DFT results

According to r2SCAN, Sr2ScTaO6 (space group I4/m) has an electron effective mass of 0.74 m₀.
At the r2SCAN+rVV10 level, K2NbOBr5 (space group P2) (spin polarization neglected) shows a cell volume per atom of 31.6 Å³/atom.
At the Boltzmann equation in r2SCAN level, NaTa(BO3)2 (space group P-31c) (temperature: 300) shows an orientation-averaged phonon thermal conductivity at 300 K from r²SCAN Boltzmann transport calculations of 5.24 W/(m K).
According to r2SCAN+rVV10, RbCdF3 (space group Pm-3m) has a ΔHf of -2.74 eV atom⁻¹.